Calculated properties

Task: estimate the DFT (r2SCAN) result for YInTa2O8 [P2].
Answer: mean distance from the In site to its 8 nearest neighbours 2.435 Å